Calculated properties

Compound; Space group; Case; Functional; Mean lattice thermal conductivity at 300 K by the Boltzmann equation in a learned potential [W/(m K)]; Lattice thermal conductivity in its best direction at 300 K by the Boltzmann equation in a learned potential [W/(m K)]; Lattice thermal conductivity in its worst direction at 300 K by the Boltzmann equation in a learned potential [W/(m K)]; Ratio of the best direction's lattice thermal conductivity to the worst's at 300 K by the Boltzmann equation in a learned potential; Mean lattice thermal conductivity with one isotope of each element at 300 K by the Boltzmann equation in a learned potential [W/(m K)]; Mean width of the phonons, as a share of their frequency, at 300 K by the Boltzmann equation in a learned potential [%]
Cs3YBi2; Ibam; temperature: 300; Boltzmann equation in PET-MAD, on a structure that the potential relaxed and DFT didn't; 0.32; 0.55; 0.19; 2.81; 0.32; 5.07